First-principles data

DFT (PBEsol) run on ZrGa2 (space group #191) finished: lattice constant a = 4.082 Å, lattice constant c = 3.592 Å, density = 7.389 g/cm³, mean distance to the nearest neighbour = 2.559 Å
r2SCAN meta-GGA run on Cu2AlS3 (space group #8) finished: lattice constant a = 6.466 Å, lattice constant b = 11.15 Å, lattice constant c = 3.651 Å, density = 3.825 g/cm³, mean distance to the nearest neighbour = 2.256 Å, mean distance from Al to its 4 nearest neighbours = 2.267 Å
r2SCAN meta-GGA run on ordered Sn0.25Si0.75 (space group #8) finished: lattice constant a = 7.007 Å, lattice constant b = 4.046 Å, lattice constant c = 7.038 Å, density = 3.581 g/cm³, mean distance to the nearest neighbour = 2.416 Å, mean distance from Si to its 4 nearest neighbours = 2.462 Å
DFT (PBEsol) run on Sc3Co2Ga (space group #123) finished: lattice constant a = 3.137 Å, lattice constant c = 9.645 Å, density = 5.641 g/cm³, mean distance to the nearest neighbour = 2.696 Å
r2SCAN meta-GGA run on Pt4GaSi (space group #123) finished: lattice constant a = 4.055 Å, lattice constant c = 5.778 Å, density = 15.35 g/cm³, mean distance to the nearest neighbour = 2.472 Å
r2SCAN meta-GGA run on Ti3TaAl2C2 (space group #156) finished: lattice constant a = 3.053 Å, lattice constant c = 13.80 Å, density = 6.001 g/cm³, mean distance to the nearest neighbour = 2.304 Å
r2SCAN meta-GGA run on InAl2NP2 (space group #119), [001] axis strained uniaxially by -3% finished: lattice constant a = 3.766 Å, lattice constant c = 14.86 Å, density = 3.856 g/cm³, mean distance to the nearest neighbour = 2.200 Å, shortest distance from P to its first shell of neighbours = 2.318 Å, longest distance from P to its first shell of neighbours = 2.472 Å
r2SCAN meta-GGA run on NbCoNiAl (space group #216), [111] axis strained uniaxially by -1% finished: lattice constant a = 5.952 Å, density = 7.483 g/cm³, mean distance to the nearest neighbour = 2.552 Å, shortest distance from Ni to its first shell of neighbours = 2.548 Å, longest distance from Ni to its first shell of neighbours = 2.587 Å, mean transverse strain = 0.236 %